formula & space group & case & method & remark & result \\
\hline
RuCoAl2 & P21, monoclinic & ε_biax = +1.5% in the (100) plane & LDA & - & average DOS within approximately ±0.2 eV of the Fermi level 0.811 states/eV per atom; E(ε) − E(0) 5.601 meV per atom; avg. in-plane stress (+ = tension) 4.667 GPa \\
LiMgAuSn & F-43m, cubic & - & revPBE & - & average DOS within approximately ±0.2 eV of the Fermi level 0.198 states/eV per atom; average Fermi velocity 8.299 10⁵ m/s \\
S & C2/m & - & r²SCAN+rVV10 & - & average DOS within approximately ±0.2 eV of the Fermi level 0.354 states/eV per atom; average Fermi velocity 4.990 10⁵ m/s \\
MnCo2 & P-3m1, trigonal & - & PBEsol & - & average DOS within approximately ±0.2 eV of the Fermi level 1.528 states/eV per atom; average Fermi velocity 2.883 10⁵ m/s \\
Mn2Ni2N & Cmmm, orthorhombic & - & PBEsol & - & average DOS within approximately ±0.2 eV of the Fermi level 0.756 states/eV per atom; spin polarization near the Fermi level -25.68 %; maximum site-projected spin moment 2.644 μB \\
α-Pt2Si & - & +3.6% uniaxial deformation along [100] & PBEsol & - & average DOS within approximately ±0.2 eV of the Fermi level 0.274 states/eV per atom; average Fermi velocity 9.593 10⁵ m/s; E(ε) − E(0) 9.522 meV per atom; axial stress under uniaxial loading (tensile positive) 5.767 GPa \\
MoP & P-6m2 & -2% biaxial strain in the (0001) plane & r2SCAN & - & average DOS within approximately ±0.2 eV of the Fermi level 0.329 states/eV per atom; average Fermi velocity 7.099 10⁵ m/s \\
ordered W0.5Mo0.5 & Cmmm, orthorhombic & +1.5% uniaxial deformation along [001] & PBE & - & average DOS within approximately ±0.2 eV of the Fermi level 0.535 states/eV per atom; average Fermi velocity 7.754 10⁵ m/s; axial stress under uniaxial loading (tensile positive) 4.986 GPa \\
RuSi2 & Fm-3m, cubic & - & PBE+SOC & - & average DOS within approximately ±0.2 eV of the Fermi level 0.732 states/eV per atom; average Fermi velocity 5.626 10⁵ m/s \\
NiAg3 & P4/mmm, tetragonal & -1.5% uniaxial deformation along [110] & WC & doubtful & average DOS within approximately ±0.2 eV of the Fermi level 0.561 states/eV per atom \\
CrMoO6 & P4/mmm, tetragonal & pressurized to 7.5 GPa & vdW-DF-cx & - & average DOS within approximately ±0.2 eV of the Fermi level 0.433 states/eV per atom \\
TaCoSi2 & Pmmm, orthorhombic & - & PBE & doubtful: it relaxed to a cell whose proportions differ from the given one's by over 8% & average DOS within approximately ±0.2 eV of the Fermi level 0.730 states/eV per atom; average Fermi velocity 3.458 10⁵ m/s \\
VHfS2Se2 & - & atomically thin sheet, in-plane strain: +1.5%, biaxial & PBEsol & - & average DOS within approximately ±0.2 eV of the Fermi level 0.561 states/eV per atom; spin polarization near the Fermi level 88.20 %; maximum site-projected spin moment 1.124 μB \\
Ba2BiTaO6 & P4/mmm, tetragonal & - & LAK & - & average DOS within approximately ±0.2 eV of the Fermi level 0.084 states/eV per atom \\
PtNiGe2 & P21/m, monoclinic & - & SCAN & - & average DOS within approximately ±0.2 eV of the Fermi level 0.342 states/eV per atom \\
TaSiC2 & P63mc, hexagonal & - & rSCAN & - & average DOS within approximately ±0.2 eV of the Fermi level 0.337 states/eV per atom \\